[r2SCAN] palladium adatom on the Si termination of MnP-type PdSi(001), non-reconstructed surface, lowest-γ termination (remark: not checked against measurements; its lowest form is 2 × Si vacancy plus 2 × Si adatom plus Pd adatom; a lower form of the defect may exist; may depend on the cell's size; may not be converged with the cell's size; this ideal face wouldn't be stable in equilibrium): effective formation energy E_f,eff at T = 300 °C, referenced to the stoichiometric bulk = -2.03 eV
[r2SCAN] WSi2 (space group I4/mmm), W self-interstitial (remark: not checked against measurements; its lowest form is W on Si's site plus Si interstitial; may not be converged with the cell's size): effective formation energy at 300 °C and exact stoichiometry = 9.80 eV, binding energy (energy released on pairing) for W on Si's site and Si interstitial = 1.37 eV